First-principles data

Task: estimate the HISS result for O interstitial near the amorphous Al2O3/amorphous InGa3Zn2O8 interface (distance to interface 1 = 5.4 Å, in a-Al2O3, local coordination 1 Al + 1 O at q = 0, 3 Al at q = -2) (remark: one site in one model; shallow levels aren't counted).
Answer: stable charge state at the VBM of amorphous InGa3Zn2O8 0.00 e and stable charge state at the CBM of amorphous InGa3Zn2O8 -2 e

Task: estimate the LAK on r2SCAN geometries result for a Zn atom (bonded to 4 O; 2.96 Å from the defect) at interstitial H (charge -1; as a hydroxyl; nearest metals Ga at 2.3 Å, Zn at 2.3 Å, Zn at 2.6 Å, Zn at 2.7 Å and Zn at 2.8 Å) in In-Ga-Zn oxide (amorphous, 1:3:6 metal atomic ratio) (remark: such values missed their lab check; a learned potential made the glass; metals trap two of the electrons, and in HSE06 such forms are almost never as stable as charge +1; the sign means little, as η is near 1).
Answer: ⁶⁷Zn quadrupolar coupling constant C_Q -14.9 MHz

Task: estimate the HSE06 on r2SCAN+rVV10 geometries result for the 180° domain wall on (010) in polar orthorhombic (Pca21) HfO2 (with the tetragonal pattern reversed and the polar layers in register, which is locally Pbca, at +1% biaxial strain across the polar axis) (remark: not checked against measurements).
Answer: domain wall formation energy (DWE) 3.3 mJ/m²

Q: What does PBEsol on HSE06 geometries give for Si replacing B paired with a vacancy on the N sublattice in c-boron nitride (charge -1, spin 1/2, about C1 symmetry, nucleus: B with 4 N at 1.54 to 1.57 Å, 2.48 Å from the atom with the most spin)?
A: The ¹¹B Fermi contact term A_iso is 11.8 MHz, the b(¹¹B) (A∥ = a + 2b) is 1.79 MHz, the ¹¹B quadrupolar coupling constant C_Q is -0.14 MHz and the Voronoi atomic spin population ρ is 0.015 electrons.

Task: estimate the RPBE result for substitutional S in diamond-cubic germanium (at the measured lattice, charge +1, Td symmetry, atom: the defect's S, with 4 Ge as neighbours) (remark: the cell may be too small).
Answer: Einstein frequency along the stiffest axis (all other atoms fixed, 64-site supercell, single k-point) 202 cm-1

Q: What does r2SCAN+rVV10//rev-vdW-DF2 give for MoO2I2* + Al* → MoO2I* + AlI* over Mo(110) at an Al precoverage of 14.3 per nm² (lateral cell area: 1.12 nm²) (remark: the same calculation in rev-vdW-DF2 missed its lab check on clean surfaces' barriers; only an estimate, as no saddle converged)?
A: The change in transition-state energy from the clean surface, with both energies relative to the gas is 2.41 eV.

Q: What does ωB97M-V/SMD//B3LYP-D4 give for the aqueous cleavage of the Ge-N bond of GeF3-NH2 (a cluster model of the oxidised surface of a nitride of Ge) by H2O2 (keeping its O-O bond) (3 further explicit waters, etchant at 1 mol/L, associative path) (remark: this method missed its lab check)?
A: The ΔE‡_elec(gas) contribution to ΔG‡ (25 °C) is -9.1 kJ mol⁻¹, the continuum solvation correction ΔΔG_solv to the free-energy barrier at 25 °C is 98.0 kJ mol⁻¹, the ΔZPE‡ at 25 °C is -6.4 kJ mol⁻¹, the thermal contribution to the activation enthalpy (excluding zero-point energy) at 25 °C is -3.7 kJ mol⁻¹ and the −TΔS contribution to ΔG‡ at 25 °C is 6.5 kJ mol⁻¹.

Q: What does RPBE give for three-coordinated Si bonded to one Ge, one O and one Si near the interface of HfO2/SiO2 on Si0.5Ge0.5(001) biaxially strained to Si (0.4 Å into the Si0.5Ge0.5 from interface 4, the lower (001) face of Si0.5Ge0.5 against SiO2, total charge 0, reaction: Si-H + H2O → Si-OH + H2) (remark: one path at one site in one model; the products have a lower arrangement; not checked against measurements)?
A: The final-state energy relative to the isolated neutral passivated site and gas-phase H2O is 0.25 eV.